Simulation summary

crystal  theory  remark  minimum energy thermochemically required for the reaction at 0 K [eV]
gas-phase dissociative electron attachment e⁻ + TiMeF → TiMe⁻ + F  ωB97M-V//ωB97X-D3(BJ)  not checked against measurements  5.65